With r²SCAN, we obtain for the (0 0 1) surface plane of monoclinic ordered KTe0.5Se1.5 in P21/c (slab thickness = 18.8 Å) a surface energy σ of 0.13 J/m^2. Calculations on the (1 1 0) surface plane of tetragonal Hf3Ru2Ir in P4/mmm (slab thickness = 9.2 Å) with r2SCAN+SOC (remark: doubtful: it includes the strain energy of another functional's geometry) yield a surface energy σ of 2.09 J/m^2. With optB88-vdW, we obtain for a neutral vacancy on the Al sublattice (V(Al)) (site 5 of 5) in triclinic Mo2NiAl9 in P1 (supercell size: 36 atoms) (remark: doubtful: the average over energy may be far from the value at the Fermi level itself, and can even change the other way) an average DOS within approximately ±0.4 eV of the Fermi level of 0.557 states/eV per atom. With r2SCAN+SOC, we obtain for P substituting for O (next to 1 Ir and 1 W) in IrWO5 in Pm (1 in 20) an average DOS within approximately ±0.4 eV of the Fermi level of 0.291 states/eV per atom. With HSE06, we obtain for the (1 0 0) surface plane of tetragonal MoCo3Ni4 in I4/mmm (slab thickness = 8.7 Å) a computed VBM–CBM gap of 0.00 eV. Calculations on the (1 1 0) surface plane of tetragonal Gd2AgZn in P4/mmm (slab thickness = 10.1 Å) with PBEsol+U+SOC yield a computed VBM–CBM gap of 0.00 eV. Calculations on the (1 0 0) surface plane of tetragonal La2FeAlO6 in I4/m (slab thickness = 5.4 Å) with PBEsol+DMFT (remark: not the ground state) yield a maximum long-time d-shell magnetic moment in the paramagnetic phase of 4.664 Bohr magnetons and a largest unscreened (instantaneous) d-shell local moment of 4.695 Bohr magnetons. Calculations on a neutral vacancy on the Mg sublattice (V(Mg)) (4-fold site) in orthorhombic Mg5Zn2In in Fmmm (supercell size: 32 atoms) with vdW-DF yield an average DOS within approximately ±0.4 eV of the Fermi level of 0.373 states/eV per atom. Calculations on a neutral Cu vacancy (site 2 of 3) in AuCu5Zn2 in Pbam (32-atom cell) with r²SCAN yield an average DOS within approximately ±0.4 eV of the Fermi level of 0.280 states/eV per atom. With BEEF-vdW, we obtain for Rh3BSn in P4/mbm (remark: doubtful: it includes the strain energy of another functional's geometry) an E_form of -0.42 eV per atom. Calculations on rhombohedral TaNb5C3 in R3 with r2SCAN+SOC (remark: doubtful: the average over energy may be far from the value at the Fermi level itself, and can even change the other way) yield an average DOS within approximately ±0.4 eV of the Fermi level of 0.364 states/eV per atom. Calculations on rhombohedral Zr4SO3H4Br4 in R3m with revTPSS (remark: doubtful: it includes the strain energy of another functional's geometry) yield an energy relative to the composition-weighted average of ZrSHBr and ZrOHBr in their R3m forms of 1.912 meV/atom.